crystal, space group, case, functional, electron affinity χ [eV]
(110)-oriented TaCoCuAl surface, No. 216, d_slab = 4.2 Å, HSE06, 4.50